According to r2SCAN, monoclinic Au₂YO₄ in C2/c, monoclinic has a conduction-band effective mass of 3.30 m0.
At the r2SCAN level, triclinic Hf₇SrO₁₅ in P-1, triclinic shows a conduction-band effective mass of 25.00 m0.
At the r2SCAN+rVV10 level, monoclinic C₁₄H₁₇NO₃ in Cc, monoclinic shows a conduction-band effective mass of 10.00 m0.
At the r2SCAN level, rhombohedral Cm₆WO₁₂ in R-3, rhombohedral shows a conduction-band effective mass of 7.70 m0.
At the r2SCAN+rVV10 level, triclinic C₁₂H₁₀Cl₂N₂O₆ in P-1, triclinic shows a conduction-band effective mass of 2.60 m0.
According to r2SCAN+U, monoclinic Mn₃OF₅ in C2/m, monoclinic has a conduction-band effective mass of 5.70 m0.
At the r2SCAN level, monoclinic Y₂SrSi₂S₈ in Cc, monoclinic shows a conduction-band effective mass of 4.40 m0.
According to r2SCAN+rVV10, monoclinic Np₃LiNa₂Se₆ in C2/m, monoclinic has a conduction-band effective mass of 0.41 m0.
At the r2SCAN+rVV10 level, monoclinic CeCaK₂Te₄ in P2/m, monoclinic shows a conduction-band effective mass of 42.00 m0.
According to r2SCAN+rVV10, Ba2Mn2Bi2O in P63/mmc has a conduction-band effective mass of 0.47 m0.
At the r2SCAN level, hexagonal CuY₃SiS₇ in P6₃, hexagonal shows a conduction-band effective mass of 0.88 m0.
According to r2SCAN, rhombohedral Ga₂RaAs₂O₇ in R32, rhombohedral has a conduction-band effective mass of 2.30 m0.